* alpha-quartz SiO2 (P3221), As on Si's site next to interstitial O: r²SCAN (remark: the host may rearrange around As_Si–O_i(-3); As_Si–O_i(-3) may not be converged) (-/3-) defect level above the top of the valence band 5.75 eV